orthorhombic Sn$_{2}$NiMg in Cmcm
functional: DFT-r2SCAN
unscreened Drude plasma energy: 5.04 eV
lowest principal unscreened plasma frequency: 4.62 eV
energy of the lowest plasmon mode: 14.19 eV
localized surface plasmon resonance quality factor −ε$_{1}$/ε$_{2}$ at 633 nm: 0.27
solar-weighted absorptance of an optically thick sample: 35 %
fraction of daylight transmitted by a 10-nm-thick film: 19 %

SrSn3Te4 in Cmmm
functional: r2SCAN+rVV10
electric field gradient V$_{zz}$ at Sr: -0.42 ×10²¹ V/m²
EFG asymmetry parameter η at the Sr site: 0.01
size of the Sr NMR quadrupolar coupling C$_{Q}$: 3.11 MHz
highest Sr NQR frequency: 0.519 MHz

monoclinic Mo$_{7}$V$_{3}$ in C2/m
functional: DFT-r2SCAN
vanadium 3d occupation number per atom: 3.8
occupied V 3d band center relative to the Fermi level: -1.78 eV
molybdenum 4d occupation number per atom: 5.2
occupied Mo 4d band center relative to the Fermi level: -2.56 eV

tetragonal SnRh$_{4}$Mn$_{3}$ in I4/mmm
functional: DFT-r2SCAN
electric field gradient V$_{zz}$ at Rh: 0.59 ×10²¹ V/m²
EFG asymmetry parameter η at the Rh site: 0.78
electric field gradient V$_{zz}$ at Sn: 1.14 ×10²¹ V/m²
EFG asymmetry parameter η at the Sn site: 0.00

tetragonal SnLaCa$_{2}$O in P4/mmm
functional: DFT-r2SCAN
remark: metallic, and in good metals electrons carry most of the heat
B/G: 1.62
P-wave velocity V$_{P}$: 4.88 km/s
transverse acoustic velocity: 2.84 km/s
average speed of sound: 3.15 km/s
θ$_{D}$: 326 K
κ$_{L}$,min: 0.71 W m-1 K-1

La4IrSe3 in Cmmm
functional: r2SCAN+rVV10
N(E$_{F}$): 0.77 per eV per atom

FeScIrO6 in P-31c
functional: r2SCAN+U shifted to the HSE06 gap
long-wavelength refractive index: 3.03
optical dielectric constant: 9.17
refractive index at a wavelength of 589 nm: 4.25
long-wavelength birefringence: 0.025
birefringence Δn at 589 nm: 0.475
photon energy at which the direct absorption coefficient reaches 1 μm⁻¹: 1.55 eV

rhombohedral SnIr$_{3}$Ca$_{2}$ in R$\bar{3}$m
functional: DFT-r2SCAN
N(E$_{F}$): 0.70 per eV per atom

Y3Zn2 in P4/mmm
functional: DFT-r2SCAN
N(E$_{F}$): 1.01 per eV per atom

trigonal La$_{2}$CaC in P$\bar{3}$m1
functional: DFT-r2SCAN
modulus of elasticity in shear: 10.8 GPa
Young's modulus: 29.2 GPa
Poisson's ratio ν: 0.35
mass density: 4.30 g cm⁻³
K: 32.1 GPa
elastic anisotropy index Aᵁ: 3.7

cubic Pt$_{3}$Ce in Pm$\bar{3}$m
functional: DFT-r2SCAN
remark: metallic, and in good metals electrons carry most of the heat
B/G: 2.71
P-wave velocity V$_{P}$: 4.07 km/s
transverse acoustic velocity: 2.02 km/s
average speed of sound: 2.27 km/s
θ$_{D}$: 259 K
κ$_{L}$,min: 0.66 W m-1 K-1

tetragonal Sn$_{4}$IrNi in P4/mmm
functional: DFT-r2SCAN
formation enthalpy: -0.2 eV/atom